Simulation summary

monoclinic LaNb(PO4)2(SO4) (#9)
functional: r2SCAN + SOC
spin splitting of the valence band: 0.00 meV
spin-splitting energy ΔE (CB): 0.00 meV

monoclinic AgHgSbSe2 (#11)
functional: r2SCAN + SOC
spin splitting of the valence band: 0.00 meV
spin-splitting parameter α of the valence band: 0.00 eV Å
spin-splitting energy ΔE (CB): 0.00 meV
CB spin-splitting coefficient α: 0.00 eV Å